Computed values

Calculations on AgNiSe₃ (C2/m) with r²SCAN yield a states at the Fermi level per eV per atom of its element (Ag 4d) of 0.062, a states at the Fermi level per eV per atom of its element (Ni 3d) of 0.15 and a states at the Fermi level per eV per atom of its element (Se 4p) of 0.13.
With r²SCAN, we obtain for Sr₂AlGe (P2₁/m) a states at the Fermi level per eV per atom of its element (Sr 4d) of 0.48, a states at the Fermi level per eV per atom of its element (Al 3p) of 0.76, a states at the Fermi level per eV per atom of its element (Ge 4s) of 0.006 and a states at the Fermi level per eV per atom of its element (Ge 4p) of 0.29.
With r²SCAN, we obtain for LaGaSn₂ (P4/mmm) a states at the Fermi level per eV per atom of its element (La 5d) of 0.31, a states at the Fermi level per eV per atom of its element (La 4f) of 0.13, a states at the Fermi level per eV per atom of its element (Ga 4s) of 0.047, a states at the Fermi level per eV per atom of its element (Ga 4p) of 0.20, a states at the Fermi level per eV per atom of its element (Sn 5s) of 0.044 and a states at the Fermi level per eV per atom of its element (Sn 5p) of 0.31.
Calculations on MoCoIr₂ (Ama2) with r²SCAN yield a states at the Fermi level per eV per atom of its element (Mo 4d) of 0.63, a states at the Fermi level per eV per atom of its element (Co 3d) of 0.52 and a states at the Fermi level per eV per atom of its element (Ir 5d) of 0.36.
Calculations on BiCu₃Ni₄O₁₂ (Im3̄) with r2SCAN+U yield a states at the Fermi level per eV per atom of its element (Bi 6s) of 0.027, a states at the Fermi level per eV per atom of its element (Bi 6p) of 0.006, a states at the Fermi level per eV per atom of its element (Cu 3d) of 0.068, a states at the Fermi level per eV per atom of its element (Ni 3d) of 0.22 and a states at the Fermi level per eV per atom of its element (O 2p) of 0.19.
Calculations on Y5ScRu6 (Immm) with r²SCAN yield a states at the Fermi level per eV per atom of its element (Y 4d) of 0.39, a states at the Fermi level per eV per atom of its element (Sc 3d) of 0.36 and a states at the Fermi level per eV per atom of its element (Ru 4d) of 0.65.
Calculations on Pd7Sn (Fm-3m) with r²SCAN yield a states at the Fermi level per eV per atom of its element (Pd 4d) of 1.07, a states at the Fermi level per eV per atom of its element (Sn 5s) of 0.098 and a states at the Fermi level per eV per atom of its element (Sn 5p) of 0.11.
Calculations on LaRu₂AsN (Cmcm) with r²SCAN yield a states at the Fermi level per eV per atom of its element (La 5d) of 0.24, a states at the Fermi level per eV per atom of its element (La 4f) of 0.13, a states at the Fermi level per eV per atom of its element (Ru 4d) of 0.74, a states at the Fermi level per eV per atom of its element (As 4s) of 0.034, a states at the Fermi level per eV per atom of its element (As 4p) of 0.13 and a states at the Fermi level per eV per atom of its element (N 2p) of 0.26.
Calculations on Ti₂WSi₆ (C222) with r²SCAN yield a states at the Fermi level per eV per atom of its element (Ti 3d) of 0.58, a states at the Fermi level per eV per atom of its element (W 5d) of 0.45 and a states at the Fermi level per eV per atom of its element (Si 3p) of 0.077.
With r²SCAN, we obtain for SrPtGa₂Ge (Imm2) a states at the Fermi level per eV per atom of its element (Sr 4d) of 0.33, a states at the Fermi level per eV per atom of its element (Pt 5d) of 0.31, a states at the Fermi level per eV per atom of its element (Ga 4s) of 0.049, a states at the Fermi level per eV per atom of its element (Ga 4p) of 0.23, a states at the Fermi level per eV per atom of its element (Ge 4s) of 0.034 and a states at the Fermi level per eV per atom of its element (Ge 4p) of 0.32.
With r²SCAN, we obtain for Sr₃Pt₂Si₂ (Immm) a states at the Fermi level per eV per atom of its element (Sr 4d) of 0.60, a states at the Fermi level per eV per atom of its element (Pt 5d) of 0.22 and a states at the Fermi level per eV per atom of its element (Si 3p) of 0.69.
Calculations on AgCuSn₂S₄ (Fmm2) with r²SCAN yield a states at the Fermi level per eV per atom of its element (Ag 4d) of 0.012, a states at the Fermi level per eV per atom of its element (Cu 3d) of 0.091, a states at the Fermi level per eV per atom of its element (Sn 5s) of 0.12, a states at the Fermi level per eV per atom of its element (Sn 5p) of 0.094 and a states at the Fermi level per eV per atom of its element (S 3p) of 0.12.